{"compound": "ZrVReO8", "space_group": "P21", "method": "G0W0@r2SCAN (with r2SCAN's spin-orbit coupling added)", "theoretical lowest direct G₀W₀ quasiparticle gap including SOC [eV]": 3.56, "theoretical offset of the smallest direct gap above the band gap in G0W0 with SOC [eV]": 0.02}
{"compound": "spinel HgAl2S4", "method": "G0W0@r2SCAN (with r2SCAN's spin-orbit coupling added)", "theoretical lowest direct G₀W₀ quasiparticle gap including SOC [eV]": 2.67, "theoretical offset of the smallest direct gap above the band gap in G0W0 with SOC [eV]": 0.00}
{"compound": "K3TlNbO3F3", "space_group": "I4mm", "method": "G0W0@r2SCAN (with r2SCAN's spin-orbit coupling added)", "theoretical lowest direct G₀W₀ quasiparticle gap including SOC [eV]": 4.57, "theoretical offset of the smallest direct gap above the band gap in G0W0 with SOC [eV]": 0.94}
{"compound": "Cd3Te2Br2", "space_group": "P42/nmc", "method": "G0W0@r2SCAN (with r2SCAN's spin-orbit coupling added)", "theoretical lowest direct G₀W₀ quasiparticle gap including SOC [eV]": 2.11, "theoretical offset of the smallest direct gap above the band gap in G0W0 with SOC [eV]": 0.00}
{"compound": "In3AsSe3", "space_group": "Pmm2", "method": "G0W0@r2SCAN (with r2SCAN's spin-orbit coupling added)", "theoretical lowest direct G₀W₀ quasiparticle gap including SOC [eV]": 1.22, "theoretical offset of the smallest direct gap above the band gap in G0W0 with SOC [eV]": 0.00}
{"compound": "MgAl6As4Se4", "space_group": "I-42m", "method": "G0W0@r2SCAN (with r2SCAN's spin-orbit coupling added)", "theoretical lowest direct G₀W₀ quasiparticle gap including SOC [eV]": 3.00, "theoretical offset of the smallest direct gap above the band gap in G0W0 with SOC [eV]": 0.00}
{"compound": "MoO3", "space_group": "Ama2", "method": "G0W0@r2SCAN (with r2SCAN's spin-orbit coupling added)", "theoretical lowest direct G₀W₀ quasiparticle gap including SOC [eV]": 5.13, "theoretical offset of the smallest direct gap above the band gap in G0W0 with SOC [eV]": 1.00}
{"compound": "LaInSe2", "space_group": "R-3m", "method": "G0W0@r2SCAN (with r2SCAN's spin-orbit coupling added)", "theoretical lowest direct G₀W₀ quasiparticle gap including SOC [eV]": 2.61, "theoretical offset of the smallest direct gap above the band gap in G0W0 with SOC [eV]": 0.70}
{"compound": "SrSi6N8", "space_group": "Imm2", "method": "G0W0@r2SCAN (with r2SCAN's spin-orbit coupling added)", "theoretical lowest direct G₀W₀ quasiparticle gap including SOC [eV]": 5.65, "theoretical offset of the smallest direct gap above the band gap in G0W0 with SOC [eV]": 0.41}
{"compound": "ZnGa2Se2S2", "space_group": "P-42m", "method": "G0W0@r2SCAN (with r2SCAN's spin-orbit coupling added)", "theoretical lowest direct G₀W₀ quasiparticle gap including SOC [eV]": 2.84, "theoretical offset of the smallest direct gap above the band gap in G0W0 with SOC [eV]": 0.00}
{"compound": "ordered SnTe0.25Se0.75", "space_group": "Cmc21", "method": "G0W0@r2SCAN (with r2SCAN's spin-orbit coupling added)", "theoretical lowest direct G₀W₀ quasiparticle gap including SOC [eV]": 1.24, "theoretical offset of the smallest direct gap above the band gap in G0W0 with SOC [eV]": 0.21}
{"compound": "Ca15Ge8SiO32", "space_group": "P1", "method": "G0W0@r2SCAN (with r2SCAN's spin-orbit coupling added)", "theoretical lowest direct G₀W₀ quasiparticle gap including SOC [eV]": 5.19, "theoretical offset of the smallest direct gap above the band gap in G0W0 with SOC [eV]": 0.32}
{"compound": "NbSbO5", "space_group": "P-1", "method": "G0W0@r2SCAN (with r2SCAN's spin-orbit coupling added)", "theoretical lowest direct G₀W₀ quasiparticle gap including SOC [eV]": 4.61, "theoretical offset of the smallest direct gap above the band gap in G0W0 with SOC [eV]": 0.13}
{"compound": "θ-Al2O3", "space_group": "C2/m", "method": "G0W0@r2SCAN", "theoretical lowest direct G₀W₀ quasiparticle gap including SOC [eV]": 8.44, "theoretical offset of the smallest direct gap above the band gap in G0W0 with SOC [eV]": 0.37}
{"compound": "Ba4Ta2S9", "space_group": "P2/c", "method": "G0W0@r2SCAN (with r2SCAN's spin-orbit coupling added)", "theoretical lowest direct G₀W₀ quasiparticle gap including SOC [eV]": 2.73, "theoretical offset of the smallest direct gap above the band gap in G0W0 with SOC [eV]": 0.17}
{"compound": "CdGa2Al2SiSb6", "space_group": "I-42d", "method": "G0W0@r2SCAN (with r2SCAN's spin-orbit coupling added)", "theoretical lowest direct G₀W₀ quasiparticle gap including SOC [eV]": 1.04, "theoretical offset of the smallest direct gap above the band gap in G0W0 with SOC [eV]": 0.00}
{"compound": "Ac4Sb3F3", "space_group": "R-3m", "method": "G0W0@r2SCAN (with r2SCAN's spin-orbit coupling added)", "theoretical lowest direct G₀W₀ quasiparticle gap including SOC [eV]": 1.18, "theoretical offset of the smallest direct gap above the band gap in G0W0 with SOC [eV]": 0.58}
{"compound": "ZnHfO3", "space_group": "R-3", "method": "G0W0@r2SCAN (with r2SCAN's spin-orbit coupling added)", "theoretical lowest direct G₀W₀ quasiparticle gap including SOC [eV]": 6.39, "theoretical offset of the smallest direct gap above the band gap in G0W0 with SOC [eV]": 0.24}
{"compound": "Ca7Mg2Te4Se5", "space_group": "P-3m1", "method": "G0W0@r2SCAN (with r2SCAN's spin-orbit coupling added)", "theoretical lowest direct G₀W₀ quasiparticle gap including SOC [eV]": 3.76, "theoretical offset of the smallest direct gap above the band gap in G0W0 with SOC [eV]": 0.83}
{"compound": "La3SbTe3", "space_group": "P213", "method": "G0W0@r2SCAN (with r2SCAN's spin-orbit coupling added)", "theoretical lowest direct G₀W₀ quasiparticle gap including SOC [eV]": 1.18, "theoretical offset of the smallest direct gap above the band gap in G0W0 with SOC [eV]": 0.03}
{"compound": "MgHfN2", "space_group": "I41/amd", "method": "G0W0@r2SCAN (with r2SCAN's spin-orbit coupling added)", "theoretical lowest direct G₀W₀ quasiparticle gap including SOC [eV]": 1.86, "theoretical offset of the smallest direct gap above the band gap in G0W0 with SOC [eV]": 0.00}
{"compound": "Ba5In3HfTa3O18", "space_group": "P-1", "method": "G0W0@r2SCAN (with r2SCAN's spin-orbit coupling added)", "theoretical lowest direct G₀W₀ quasiparticle gap including SOC [eV]": 4.80, "theoretical offset of the smallest direct gap above the band gap in G0W0 with SOC [eV]": 0.17}
{"compound": "Y2MgTe4", "space_group": "R-3m", "method": "G0W0@r2SCAN (with r2SCAN's spin-orbit coupling added)", "theoretical lowest direct G₀W₀ quasiparticle gap including SOC [eV]": 2.84, "theoretical offset of the smallest direct gap above the band gap in G0W0 with SOC [eV]": 0.77}
{"compound": "In4AsP3", "space_group": "P-43m", "method": "G0W0@r2SCAN (with r2SCAN's spin-orbit coupling added)", "theoretical lowest direct G₀W₀ quasiparticle gap including SOC [eV]": 1.09, "theoretical offset of the smallest direct gap above the band gap in G0W0 with SOC [eV]": 0.00}